Calculated properties

Formula; Symmetry; Case; Method; Vacuum work function [eV]; lab value
manganese; #194; (0001) facet, 9.9 Å film; r²SCAN; 5.20; Mn (I-43m): work function = 3.76 eV (photoelectric)